Simulation summary

Formula  Symmetry  Theory  Incompressibility [GPa]
Y2CuAgSe4  No. 6  DFT (r2SCAN)  54